First-principles data

formula  symmetry  case  theory  result
MgHgBeS3  Imm2  -3% biaxial strain in the (001) plane  PET-OMAD-S (machine-learned potential)  lowest optical phonon at the zone centre (negative if imaginary) 20.10 cm⁻¹
BeZnTe2  Pmc21  -  PBEsol  lowest optical phonon at the zone centre (negative if imaginary) 46.17 cm⁻¹; mean electronic relative permittivity 8.151; mean lattice thermal conductivity at 300 K 17.76 W/(m K); mean lattice thermal conductivity at 300 K with a single isotope of each element 18.93 W/(m K); long-wavelength refractive index (mean over directions) 2.855
CsCuS  Cmcm  +2.4% uniaxial strain along [010], other dimensions held  PBEsol  lowest optical phonon at the zone centre (negative if imaginary) 35.14 cm⁻¹; mean electronic relative permittivity 4.324; long-wavelength refractive index (mean over directions) 2.079
SrTa2S5O  Cm  +2% uniaxial strain along [001]  PBEsol  lowest optical phonon at the zone centre (negative if imaginary) -39.25 cm⁻¹